F replacing C (FC) in 4H-SiC (4H polytype, hexagonal (h) C site, charge +1, F relaxed off the site, no free-carrier scattering, 1e20 defects/cm³, averaged over directions) was studied in r2SCAN + T-matrix and Boltzmann transport (remark: this method missed its lab check on dopants that give free carriers; the defect's scattering is probably a little low), where its lattice thermal conductivity reduction at 300 K equals 62 % and its defect-induced thermal resistivity at 300 K equals 3.8 m K/kW.
Within HSE06 (partly with r2SCAN force constants) + T-matrix and Boltzmann transport, Zn replacing Al (ZnAl) in AlSb (F-43m, no. 216) (charge -1, no free-carrier scattering, 1e20 defects/cm³) (remark: the same calculation in r2SCAN missed its lab check on dopants that give free carriers; the defect's scattering is probably a little low) is found to have a lattice thermal conductivity reduction at 300 K of 39 % and a defect-induced thermal resistivity at 300 K of 9.4 m K/kW.
Within HSE06 (partly with r2SCAN force constants) + T-matrix and Boltzmann transport, Ge replacing Mg (GeMg) in B1 MgO (charge +2, no free-carrier scattering, 1e20 defects/cm³) (remark: the same calculation in r2SCAN missed its lab check on dopants that give free carriers; the defect's scattering is probably a little low) is found to have a lattice thermal conductivity reduction at 300 K of 21 % and a defect-induced thermal resistivity at 300 K of 5.0 m K/kW.
Within HSE06 (partly with r2SCAN force constants) + T-matrix and Boltzmann transport, Sr replacing In (SrIn) in bixbyite In2O3 (Ia-3, no. 206) (S6-symmetric In site, charge -1, no free-carrier scattering, 1e20 defects/cm³) (remark: the same calculation in r2SCAN missed its lab check on dopants that give free carriers; the defect's scattering is probably a little low) is found to have a lattice thermal conductivity reduction at 300 K of 7.6 % and a defect-induced thermal resistivity at 300 K of 6.5 m K/kW.
Within PBEsol (partly with r2SCAN force constants) + T-matrix and Boltzmann transport, interstitial Ni in BN (F-43m) (charge +2, 2 unpaired electrons, no free-carrier scattering, 1e20 defects/cm³) (remark: the same calculation in r2SCAN missed its lab check on dopants that give free carriers; the defect's scattering is probably a little low; leaves out scattering by the defect's spin or reorientation; rough, as a distortion around the defect is nearly unstable) is found to have a lattice thermal conductivity reduction at 300 K of 71 % and a defect-induced thermal resistivity at 300 K of 2.8 m K/kW.
Within r2SCAN + T-matrix and Boltzmann transport, substitutional F (FC) in diamond (C) (charge +1, no free-carrier scattering, 1e20 defects/cm³) (remark: this method missed its lab check on dopants that give free carriers) is found to have a lattice thermal conductivity reduction at 300 K of 72 % and a defect-induced thermal resistivity at 300 K of 1.1 m K/kW.
Within PBEsol (partly with r2SCAN force constants) + T-matrix and Boltzmann transport, Sn replacing P (SnP) in zinc-blende AlP (F-43m, no. 216) (charge -1, no free-carrier scattering, 1e20 defects/cm³) (remark: the same calculation in r2SCAN missed its lab check on dopants that give free carriers; the defect's scattering is probably a little low) is found to have a lattice thermal conductivity reduction at 300 K of 56 % and a defect-induced thermal resistivity at 300 K of 16 m K/kW.
Within PBEsol (partly with r2SCAN force constants) + T-matrix and Boltzmann transport, In replacing Be (InBe) in bromellite (BeO) (charge -1, no free-carrier scattering, 1e20 defects/cm³, averaged over directions) (remark: the same calculation in r2SCAN missed its lab check on dopants that give free carriers; the defect's scattering is probably a little low; from a small supercell, whose images affect the defect strongly) is found to have a lattice thermal conductivity reduction at 300 K of 71 % and a defect-induced thermal resistivity at 300 K of 6.5 m K/kW.